Computed values

r2SCAN on HSE06 geometries gives Zr incorporated on the Al sublattice neighboring Zr incorporated on the Al sublattice in aluminium nitride (charge -1, spin 1/2, about Cs symmetry, nucleus: Al with 4 N at 1.80 to 1.92 Å, 3.2 Å from the atom with the most spin, mean of 2 alike) (remark: the isotropic part lacks core polarization) an a_iso(²⁷Al) of 23.8 MHz and an axial part b of the aluminum-27 hyperfine interaction (A∥ = A_iso + 2b) of 1.49 MHz.